First-principles data

CaLaPd2As2 in P-3m1, +3.6% uniaxial strain along [11-20] | OFR2 | density of states N(E) averaged over approximately EF ± 0.2 eV: 0.333 states/eV per atom
Y2Cu3Al in Cm | AM05 | density of states N(E) averaged over approximately EF ± 0.2 eV: 0.671 states/eV per atom
LaYBi2O4Se2 in Amm2 | DFT-PBEsol | relative permittivity εr (electronic contribution, averaged over directions): 9.014 | long-wavelength index of refraction (isotropic average): 3.002
AlB3N4 in P-4m2, +1.5% uniaxial strain along [110] | PET-OMat-S (machine-learned potential) | mean κ_lat (T = 300 K): 187.0 W/(m·K) | κL (⊥ c, 300 K): 219.7 W/(m·K) | lattice thermal conductivity κL along c at 300 K: 121.5 W/(m·K) | mean κ_lat of the monoisotopic crystal at T = 300 K: 208.8 W/(m·K)
ZrCu5P in P4/mmm | PET-MAD-S 1.6 (machine-learned potential) | volume per atom: 14.2 Å³/atom
TiCoAl2 in P4/mmm | DFT-PBEsol | bulk modulus B: 141 GPa
CuIn5S4Se4 in P-42m | DFT-HSE06 | calculated VBM–CBM gap: 1.21 eV [lab value: CuIn5S4Se4 (phase not stated): band gap = 1.3 eV (film, spray pyrolysis)]
ordered AgAl0.5Ga0.5S1.5Te0.5 in P1 | r²SCAN+D4 (remark: doubtful) | hole effective mass (harmonic mean over directions): 0.477 m0